| Formula | Symmetry | Functional | Result |
|---|---|---|---|
| ScNbFe2SiP | #129 | DFT (r2SCAN) | magnetic moment 0.00 μB/atom |
| MgSe | P4222 | DFT (r2SCAN) | shear modulus 15 GPa; Young's modulus 37 GPa |
| Ti2VO6 | #14 | r²SCAN+U | theoretical band gap 1.10 eV |
| KHgSn(010) surface | #12 | r²SCAN+rVV10 | surface energy 0.48 J/m2 |
| CrSbSe3 | #62 | r²SCAN+rVV10 | density 5.81 g/cm³; energy above competing phases -24 meV/atom; cohesive energy 3.52 eV/atom |
| TiMnP | #62 | DFT (r2SCAN) | formation energy -1.06 eV/atom |
| Sc2Se3 | #162 | r²SCAN+rVV10 | magnetic moment 0.00 μB/atom |
| BaSr2Ti2VN6 | P21/m | DFT (PBEsol) | magnetic moment 0.00 μB/atom |
| Y2CoSe2F4 | Cm | r²SCAN+rVV10 | theoretical band gap 0.00 eV |
| K2Na3B3 | Cmce | DFT (r2SCAN) | volume 32.9 Å³/atom |
| MgMn5Ti(PO4)6 | P1 | r²SCAN+U | theoretical least direct gap 0.35 eV |
| In2SnO5 | #11 | r²SCAN+rVV10 | formation energy -1.78 eV/atom |